Crystal; Space group; System; Theory; Remark; Computed VBM–CBM gap [eV]
Zr3Ga5; Cmcm, No. 63; (100) slab, d_slab = 8.8 Å; HSE06; -; 0.00
TlFeBr3; Pnma, No. 62; (001) slab, d_slab = 7.5 Å; PBEsol; -; 0.00
In3AlSb4; P3m1; (11-20) surface, 6.8 Å film; MS-B86bl; -; 0.75
Ti3Sn5O16; C2, No. 5; -; GW (G0W0 from r2SCAN); -; 4.75
CsAlTe2; I4/mcm, No. 140; (100) slab, d_slab = 4.5 Å; r2SCAN; -; 2.74
Rh4CoAl5; P4/mmm; (101) surface, 11.6 Å film; HISS; -; 0.00
InB2P2As; P3m1, No. 156; (11-20) slab, d_slab = 3.5 Å; HISS; -; 2.17
Nb5Pd2; I4/mmm, No. 139; -; PBEsol; -; 0.00
RbLiCl2; Cmcm, No. 63; (100) slab, d_slab = 8.2 Å; HSEsol; -; 5.88
CoPS3; C2/m; sheet, 2 layers; rev-vdW-DF2; doubtful: the gap is so narrow that the bands may be crossed or inverted; 0.14
Sn3Ge2SiC2; Pm, No. 6; -; r2SCAN; -; 0.00
Y3Pd2Ga3Ge; P-62m, No. 189; -; HSE06; -; 0.00